| Compound | System | Theory | Remark | Minimum migration barrier over directions, relative to the bulk value [eV] | Migration barrier in the easiest direction minus the bulk's, plus the segregation energy [eV] |
|---|---|---|---|---|---|
| diffusion of the Al vacancy along the coincidence interface of RuAl(110) with Ti-terminated TiN(111) | matched at 13:21 surface cells, rotated by 11.3°, TiN strained by 1.7% and -1.2% | DFT (PBEsol) | the same calculation in r2SCAN missed its lab check; an idealized interface; not relaxed in its magnetic state | -0.07 | -1.07 |